Computed values

Compound	Symmetry	Case	Functional	Formation enthalpy [eV]
AuRhHf4	P4/mmm	neutral missing Hf atom (V_Hf) (12-fold site), 24-atom host supercell, chemical potentials taken from the elemental phases	PET-OMat-S (machine-learned potential)	3.12